Calculated properties

PBEsol predicts that the band of the Si-O stretch of O bonded to Hf and Si (mixed with the Hf-O stretch of O bonded to Hf and Si; one mode per cell) at the reacting site after the step O-HfCl3* + H2Se → O-HfCl2(SeH)* + HCl (earlier: HfCl4 binds at O-H and loses Cl as HCl) on (101) surface of α-cristobalite SiO2 with 4.9 Q³ silanols/nm² (cell area 1.6 nm²) (remark: the product may have lower forms) has an average length of the bonds undergoing the stretching vibration of 1.627 Å.